[mBJ] ordered Si1.5Ge0.5C3 (Cm), uniaxial strain ε = +1.2% along [100]: theoretical lowest direct band-gap energy E_dir = 1.771 eV
[DD-PBE0] C6H18N8O6S2 (P-1): theoretical lowest direct band-gap energy E_dir = 5.949 eV
[HSE] Cs4Li3AgTi2Te8 (C2), +2% biaxial strain in the (001) plane: theoretical lowest direct band-gap energy E_dir = 2.285 eV
[revTPSS] Sr3Ta2O8 (R-3m), -1% uniaxial strain along [1-100] (remark: doubtful: the cells may differ in a second way, such as a distortion that only some of them made, so their differences needn't come from the stated change): theoretical lowest direct band-gap energy E_dir = 4.286 eV
[HSE] ordered SnHf0.25Zr0.75S3 (Pm): theoretical lowest direct band-gap energy E_dir = 1.736 eV
[r2SCAN+rVV10] CGa4Cl6O (R3m): theoretical lowest direct band-gap energy E_dir = 2.991 eV
[B3PW91] Kr (P63/mmc), at 8 GPa: theoretical lowest direct band-gap energy E_dir = 9.604 eV; vs experiment: Kr (solid, Fm-3m) at ambient pressure: band gap = 11.7 eV (from Wannier series limit, n=2 and 3 lines, optical exciton series)
[GW (G0W0@PBEsol)] Pb5Mg2S5Se2 (Cm), uniaxial strain ε = -3% along [010]: theoretical lowest direct band-gap energy E_dir = 1.052 eV
[HSE] Mg3HgSe4 (Pmm2), on the lattice of Cd3HgSe4: theoretical lowest direct band-gap energy E_dir = 2.077 eV
[HSE06@PBE] ordered In0.5Ga0.5P (P3m1), (0001) plane strained biaxially by -4.5%, remaining dimensions unchanged: theoretical lowest direct band-gap energy E_dir = 1.763 eV; vs experiment: unstrained In0.5Ga0.5P (alloy, F-43m): band gap = 1.9 eV (298 K, direct, random alloy (disordered Ga/In))
[GW (G0W0@r2SCAN)] ordered Y2Hf1.5Ti1.5O9 (Cm): theoretical lowest direct band-gap energy E_dir = 4.419 eV
[GGA-PBEsol] LiScBaTe3 (P21/m): theoretical lowest direct band-gap energy E_dir = 0.451 eV
[HSE] Sn4PtNiFe2Nb4 (I-4): theoretical lowest direct band-gap energy E_dir = 1.430 eV, G_Hill = 78.26 GPa, polycrystalline Young's modulus (Hill) = 204.3 GPa, elastic modulus C11 = 299.9 GPa, elastic modulus C12 = 112.9 GPa, elastic modulus C13 = 110.8 GPa
[HSE] SnTl2BeTe4 (Fmm2): theoretical lowest direct band-gap energy E_dir = 0.695 eV
[HSE06+D3] C8H24In2N2 (P21/c), on the lattice of C8H24Al2N2: theoretical lowest direct band-gap energy E_dir = 5.505 eV
[GGA-PBEsol] Al8N2AsP3Sb2 (C2), in the unit cell of Ga8N2AsP3Sb2: theoretical lowest direct band-gap energy E_dir = 0.816 eV